PBEsol gives a (11-20)-oriented surface of rhombohedral NaSbSeTe in R3m (d_slab = 8.4 Å) a surface energy per unit area of 0.3 J m-2. PBEsol+D3(BJ) gives a (100)-oriented surface of tetragonal Cu₂Sb₂Sr in P4/nmm (d_slab = 9.1 Å) (remark: doubtful: it includes the strain energy of another functional's geometry) a surface energy per unit area of 1.2 J m-2. LDA gives a (101)-oriented surface of argutite (germanium dioxide) (d_slab = 7.3 Å) (remark: doubtful: it includes the strain energy of another functional's geometry) a surface energy per unit area of 1.9 J m-2. rigid-ion Morse (force field) predicts that the (001) surface of rock-salt SrO in Fm-3m (10.4 Å film) has a surface energy per unit area of 0.6 J m-2. PET-OMat-S (machine-learned potential) predicts that a (11-20)-oriented surface of trigonal Al₆CoCu₂Ni in P3m1 (d_slab = 8.1 Å) has a surface energy per unit area of 1.5 J m-2. rSCAN predicts that a (001)-oriented surface of tetragonal Li₄NH (lithium nitride hydride) in I4₁/a (d_slab = 4.9 Å) (remark: doubtful: it includes the strain energy of another functional's geometry) has a surface energy per unit area of 0.8 J m-2. LDA gives a (100)-oriented surface of orthorhombic PtSi₂Ti in Pmn2₁ (d_slab = 3.6 Å) (remark: doubtful: it includes the strain energy of another functional's geometry) a surface energy per unit area of 1.8 J m-2. PBE gives a (001)-oriented surface of tetragonal In₃Ru in P4₂/mnm (d_slab = 3.6 Å) (remark: doubtful: it includes the strain energy of another functional's geometry) a surface energy per unit area of 1.1 J m-2. PET-OMat-S (machine-learned potential) predicts that the (100) surface of PdNiGeSi in Pmn21 (10.3 Å film) has a surface energy per unit area of 1.2 J m-2. MEAM (force field) predicts that a (11-20)-oriented surface of rhombohedral CSi₃ in R3m (d_slab = 4.9 Å) has a surface energy per unit area of 1.9 J m-2. PBEsol predicts that the (110) surface of WMo2 in I4/mmm (8.9 Å film) has a surface energy per unit area of 3.3 J m-2. Experiment gives the (110) surface of GaP (F-43m) a surface energy of 1.5 J/m² (single crystal, (110) face, indentation bend fracture). r2SCAN gives a (110)-oriented surface of GaP (gallium phosphide) (d_slab = 7.7 Å) (remark: doubtful: it includes the strain energy of another functional's geometry) a surface energy per unit area of 0.9 J m-2. As measured, Ni (Fm-3m) has a mean surface energy of 1.82 J/m². SevenNet-l3i5 (machine-learned potential) predicts that a (111)-oriented surface of Ni (nickel) (d_slab = 10.0 Å) has a surface energy per unit area of 1.9 J m-2. optB88-vdW gives a (100)-oriented surface of tetragonal AgCuO in P4₃22 (d_slab = 8.8 Å) a surface energy per unit area of 1.0 J m-2. MACE-MPA-0+D3(BJ) (machine-learned potential) predicts that a (11-20)-oriented surface of rhombohedral lanthanum gallate in R-3c (d_slab = 8.3 Å) has a surface energy per unit area of 1.3 J m-2. MACE-MPA-0 (machine-learned potential) predicts that the (100) surface of PtCu3 in P2/m (8.4 Å film) has a surface energy per unit area of 1.7 J m-2. EAM (force field) gives a (010)-oriented surface of orthorhombic TiW in Cmmm (d_slab = 11.4 Å) a surface energy per unit area of 1.9 J m-2. WC predicts that a (010)-oriented surface of orthorhombic nickel germanide (d_slab = 6.9 Å) (remark: doubtful: it includes the strain energy of another functional's geometry) has a surface energy per unit area of 1.7 J m-2. PBEsol predicts that a (100)-oriented surface of orthorhombic Cu₂O₃Sr in Pmmn (d_slab = 6.0 Å) (remark: doubtful: it includes the strain energy of another functional's geometry) has a surface energy per unit area of 1.1 J m-2. PBEsol gives a (100)-oriented surface of orthorhombic ordered AlP₀.₆As₀.₄ in Imm2 (d_slab = 5.9 Å) a surface energy per unit area of 1.0 J m-2. PET-MAD-S 1.6 (machine-learned potential) gives the (100) surface of TiNiSi2 in Pmn21 (5.7 Å film) a surface energy per unit area of 1.6 J m-2. MACE-MPA-0 (machine-learned potential) gives the (11-20) surface of TiNbN2 in P-6m2 (8.9 Å film) a surface energy per unit area of 2.3 J m-2. PBEsol gives a (11-20)-oriented surface of rhombohedral CdF₄Sr in R-3m (d_slab = 5.9 Å) a surface energy per unit area of 0.5 J m-2. SCAN predicts that a (0001)-oriented surface of trigonal SnO₂ (tin dioxide) in P3₂21 (d_slab = 10.4 Å) (remark: doubtful: it includes the strain energy of another functional's geometry) has a surface energy per unit area of 0.7 J m-2.